Calculated properties

Within ωB97M-V//ωB97X-D3(BJ), the gas-phase dissociation WF6(NHMe2) → WF6 + HNMe2 (remark: not checked against measurements) is found to have a bond dissociation energy at 0 K of 0.68 eV.
the gas-phase ion-pair dissociation e⁻ + GaOF → GaF⁺ + O⁻ + e⁻ was studied in ωB97M-V//ωB97X-D3(BJ) (remark: not checked against measurements), where its 0 K thermochemical limit for the reaction equals 11.78 eV.
Within r2SCAN+rVV10, polar orthorhombic (Pca21) ZrO2 with Ca on 3.12% of the cation sites and compensating vacancies on 1.56% of the O sites ((111) film at -3% biaxial strain, one quasi-random Zr31CaO63 cell, single domain, axis 1 the long one and 3 along the polarization as counted from fluorite) (remark: not checked against measurements) is found to have a piezoelectric stress constant e33 of -2.86 C/m2, a piezoelectric stress constant e31 of -0.88 C/m2, a piezoelectric stress constant e32 of -2.52 C/m2, a piezoelectric stress constant e15 of -0.08 C/m2 and a piezoelectric stress constant e24 of 0.75 C/m2.
Within r2SCAN+rVV10, the reaction [C3H6Cl2Si]H* + RuO4 → [C3H6Cl2Si]ORuO2(OH)* at a full inhibitor layer of trichloro(propyl)silane (bound by Si(nPr)Cl3 → SiC3H7Cl2* + Cl*; 2.0 per nm²) on bare Cu(111) (1.48 nm² cell) (remark: an unconfirmed saddle) is found to have a Bader partial charge on the reacting C atom in the transition-state structure of -0.86 e and a Bader partial charge on the reacting H atom in the transition-state structure of 0.48 e.
Within a collision-limit estimate on ωB97M-V//PBE0-D3(BJ), the gas-phase reaction Mo(CO)5(NCMe) → Mo(CO)5 + MeCN (NCMe: acetonitrile) (remark: not checked against measurements) is found to have a common logarithm of an upper bound on the high-pressure-limit rate constant in s⁻¹ at 200 °C of 5.1, a common logarithm of an upper bound on the high-pressure-limit rate constant in s⁻¹ at 300 °C of 7.4 and a common logarithm of an upper bound on the high-pressure-limit rate constant in s⁻¹ at 400 °C of 9.0.
the aqueous equilibrium [CrO3F]⁻ + HF ⇌ [CrO2F2(OH)]⁻ was studied in ωB97M-V/SMD//B3LYP-D4 with 12 explicit outer waters (remark: not checked against measurements, and ωB97M-V/SMD's mean absolute error on binding constants is 1.8 log units), where its common logarithm of the reaction equilibrium constant at 25 °C equals -12.1 and its ΔG°_rxn(25 °C) equals 69.2 kJ/mol.
Within ωB97M-V//ωB97X-D3(BJ), the gas-phase ion-pair formation e⁻ + GeOBr2 → GeOBr⁺ (rearranged) + Br⁻ + e⁻ (remark: not checked against measurements) is found to have a 0 K thermochemical limit for the reaction of 8.09 eV.
the F-decorated Si dangling-bond defect (two Si-Si back bonds, one Si-O back bond) close to the Si(001)-Al2O3 interface (depth 0.6 Å in the Si, upper (001) face against Al2O3, interface 1) was studied in DFT (r2SCAN) (remark: one site in one model; the site was built around H, so may be tight; a lower structure may be missing; not checked against measurements), where its binding energy ΔEb at EF − EV(Si) = 0 (reference: F interstitial 8.0 Å into the Si, positive for a bound state) equals 2.45 eV, its Eb (relative to F_i at 8.0 Å depth in Si, EF = EV + Eg/2 of Si, positive if bound) equals 3.16 eV and its energy gained on trapping F from an interstitial site 8.0 Å deep in the Si with EF at the bottom of the Si conduction band equals 3.07 eV.
Within RPBE//rev-vdW-DF2, the reaction SiCl2I* → SiClI* + Cl* on Si-terminated C54-TiSi2(111) is found to have a barrier height from the adsorbed reactant to the transition state of 0.21 eV.
F_O–V_Zn in ZnO (charge 0, spin 1/2, about C1 symmetry, nucleus: O with 3 Zn at 2.00 to 2.01 Å, with the most spin) was studied in hybrid DFT (HSE06), where its isotropic part of the ¹⁷O hyperfine tensor equals -54.9 MHz, its b(¹⁷O) in A∥ = a + 2b equals -125 MHz, its ¹⁷O CQ equals -13.1 MHz, its electric field gradient asymmetry parameter equals 0.01, its atomic spin population (Voronoi partitioning) equals 0.852 electrons and its s-projected spin magnetization within the atom's PAW sphere equals 0.013 electrons.
Within HSE06-D3(BJ)//r2SCAN+rVV10, the etch step (*Si)SiCl3 → *SiCl + SiCl2(g) (SiCl2 leaving; once the site has reacted with 2 HCl) on silicon (100)-(2×1) with a single hydrogen on each dimer atom (1.18 nm² surface cell) (remark: r2SCAN+rVV10 missed its lab check on desorption) is found to have an overall reaction energy to the desorbed products of 2.07 eV and a reaction energy of the product desorption step of 0.52 eV.
Within DFT (r2SCAN), a Zn atom (bonded to 4 O; 2.19 Å from the defect) at an O vacancy (charge 0; the missing O was bonded to 1 In and 3 Zn; nearest metals In at 1.6 Å, Zn at 1.8 Å, Zn at 2.2 Å, Zn at 2.6 Å and In at 3.2 Å) in a-InGaZnO4 (remark: not checked against measurements; a learned potential made the glass; with the core hole its sign may differ) is found to have a Zn 1s binding energy shift without final-state effects, relative to the Zn average in the defect-free film of 0.29 eV and an initial-state Zn 1s core-level binding energy shift relative to the same atom in the defect-free structure of 0.81 eV.
Within DFT (r2SCAN), interstitial B in monoclinic HfO2 (space group P21/c) (net spin 0 μB at charge +1 and 1 μB at charge 0) (remark: one charge is never the lowest (negative U); such energies were too low in their lab check) is found to have a vertical optical ionization energy, electron to the conduction band, initial charge state 0 of 1.78 eV.
Within transition-state theory on r2SCAN+rVV10, the reaction O-H* + Ti(NMe2)4 → O-Ti(NMe2)3* + HNMe2 (first ligand exchange) on hydroxylated ZrO2 (monoclinic) (-111), 4.5 bridging OH/nm^2 (1.33 nm² surface cell) (remark: this method missed its lab check on barriers) is found to have a lg(k/s⁻¹), adsorbed state → TS, at 100 °C of 11.4, a lg(k/s⁻¹), adsorbed state → TS, at 200 °C of 11.7, a lg(k/s⁻¹), adsorbed state → TS, at 300 °C of 11.8 and a lg(k/s⁻¹), adsorbed state → TS, at 400 °C of 12.0.
An O atom (bonded to 2 In and 1 Ga at 1.85 to 2.09 Å) in a-InGaZnO (In:Ga:Zn = 1:3:2) (sample 4, generated by quenching, no defect introduced) was studied in DFT (r2SCAN) (remark: such values missed their lab check; a learned potential made the glass), where its electric quadrupole coupling constant C_Q of the O-17 nucleus equals 4.44 MHz and its quadrupolar asymmetry parameter ηQ equals 0.23.
S_As in AlAs (defects of charge +1 at 1 × 10²⁰ cm⁻³, no scattering by free electrons or holes) was studied in r2SCAN + T-matrix and Boltzmann transport (remark: this method missed its lab check on dopants that give free carriers; the defect's scattering is probably a little low), where its 200 K lattice thermal conductivity equals 90.0 W m-1 K-1, its 400 K lattice thermal conductivity equals 47.0 W m-1 K-1 and its 600 K lattice thermal conductivity equals 31.2 W m-1 K-1.
Within rev-vdW-DF2, the reaction Al(CH3)* + H* → Al* + CH4* on Al-terminated γ-TiAl(110) (remark: this method puts whole depositions too far uphill) is found to have a ΔE_rxn (species adsorbed separately) of 0.98 eV.
Within ωB97M-V/SMD//B3LYP-D4, the aqueous cleavage of the Si-O bond of Si(C2H5)(OH)2-OSiH3 (a cluster model of a low-k film or a silane's monolayer) by HF (3 added explicit waters, c(etchant) = 1 mol/L, along the associative path) (remark: this method missed its lab check) is found to have an E_elec(RC) rel. to isolated reactants of -36.3 kJ/mol, an electronic energy of the first transition structure (Si–F formation accompanied by H transfer) measured from the reactants at infinite separation of 1.9 kJ/mol, an electronic energy of INT1 (adduct) relative to the isolated reactants of -6.5 kJ/mol, an electronic energy of TS2 (H transfer) relative to the separated reactants of -8.5 kJ/mol, an electronic energy of the second intermediate (adduct) relative to the isolated reactants of -19.3 kJ/mol and an electronic energy of the third transition state (Si–O bond breaking) with respect to the separated reactants of -16.4 kJ/mol.
Within DFT (r2SCAN), Ga on Ag's site in Ag (space group Fm-3m) (remark: the same calculation in PBEsol missed its lab check) is found to have an isotropic elastic dipole (positive for lattice expansion) of -1.0 eV.
F_O in HfZrO4 (space group Cmmm) (at the 4g position coordinated by 1 Hf and 2 Zr atoms, mean bond length 2.10 Å) was studied in hybrid DFT (HSE06) (remark: a lower state may be missing; a charge may not be stable; the host's gap may be too narrow; this method missed its lab check), where its donor level (0/+) above Ev equals 5.11 eV and its donor level (0/+) below Ec equals 0.21 eV.
Within PBE0-D3(BJ)//ωB97X-D3(BJ), neutral loss of SiH3 on electron ionization of gaseous Se(SiH3)Cl (products: SeCl⁺ + SiH3 + 2 e⁻) (remark: not checked against measurements) is found to have a 0 K thermochemical limit for the reaction of 12.21 eV.
a substitutional nitrogen impurity (N_O) in amorphous In-Ga-Zn-O of composition In:Ga:Zn = 4:1:1 (defect charge state 0, N forming 2.09, 2.13 and 2.15 Å bonds with In) was studied in DFT (r2SCAN) (remark: a learned potential made the glass), where its AIM charge q(N) of that atom equals -1.08 e.
Cu_i in AlSb was studied in hybrid DFT (HSE06) (remark: a lower state may be missing; a further charge may be stable; this method missed its lab check), where its most positive thermodynamically stable charge state equals 1 e.
Within PBE0-D3(BJ)//ωB97X-D3(BJ), the gas-phase dissociative electron attachment e⁻ + CuH(vtms) → Cu(vtms)⁻ (as loosely held pieces) + H (vtms: vinyltrimethylsilane) (remark: not checked against measurements) is found to have a 0 K thermochemical limit for the reaction of 2.44 eV.